Simulation summary

crystal & symmetry & theory & remark & result \\
\hline
Ca2MgTeO6 & C2/m & r2SCAN meta-GGA & - & formation energy -2.59 eV per atom \\
V6NiPt & Pm-3 & PET-OMat-S (machine-learned potential) & - & formation energy -0.29 eV per atom \\
Ti2MoAl & P4/mmm & WC & - & density of states within about 0.2 eV of the Fermi level 0.672 states/eV per atom; mean Fermi velocity 3.510 10⁵ m/s \\
Ba2AuBi & Fm-3m & HISS+SOC & without LO-TO splitting & highest zone-center phonon frequency 85 cm⁻¹ \\